Calculations on the (001) surface of SrNbO3 [Pnma] with r²SCAN yield a specific surface energy of 1.4 J m-2.
With r²SCAN, we obtain for the trigonal Ti6CN(11-22) surface [P-31c] a specific surface energy of 2.3 J m-2.
Calculations on the (10-12) surface of Hf2TiC3 [P-3m1] with r²SCAN yield a specific surface energy of 1.8 J m-2.
With r²SCAN, we obtain for the (100) surface of Nb3P [I-4] a specific surface energy of 2.4 J m-2.
Calculations on the hexagonal Rb2Te(0001) surface [P63/mmc] with r²SCAN (remark: may be polar) yield a specific surface energy of 0.4 J m-2.
Calculations on the hexagonal Y3AlN2(10-10) surface [P63/mmc] with r²SCAN yield a specific surface energy of 1.1 J m-2.
Calculations on the (100) surface of triclinic Bi2O2(SO3) [P1] with r2SCAN+rVV10 yield a specific surface energy of 0.6 J m-2.
With r²SCAN, we obtain for the (121) surface of Sc3ZnN [Imma] a specific surface energy of 1.8 J m-2.
With r²SCAN, we obtain for the tetragonal ScNiGa5(113) surface [P4/mmm] (no spin) a specific surface energy of 1.1 J m-2.
With r²SCAN, we obtain for the (331) surface of LiCaBi [F-43m] a specific surface energy of 0.5 J m-2.
With r²SCAN, we obtain for the rhombohedral Hf4CN3(01-18) surface [R-3m] a specific surface energy of 1.7 J m-2.
With r²SCAN, we obtain for the monoclinic Sc3IrC4(001) surface [C2/m] a specific surface energy of 1.8 J m-2.